Computed values

formula & theory & remark & reaction energy (each species adsorbed separately) [eV] \\
\hline
the reaction CH3CH2CH2* → CH3CHCH2* + H* on Ir(100) & r²SCAN+rVV10//rev-vdW-DF2 & not checked against measurements & -0.77 \\
CH3CH2CH2CH3(ads) → CH3CH2CH2CH2(ads) + H(ads) on the Rh(100) surface & r²SCAN+rVV10//rev-vdW-DF2 & not checked against measurements & -0.15 \\